DFT results

| compound | symmetry | functional | average volume per atom [Å3/atom] |
|---|---|---|---|
| FeIrLuB2 | I-4m2 | LDA | 12 |
| MnGaLi2Se4 | P2/m | r²SCAN | 19 |